compound & symmetry & method & min. optical phonon freq. at Γ (imag. as negative) [cm-1] \\
\hline
hcp Au & P63/mmc & LDA & 42.30 \\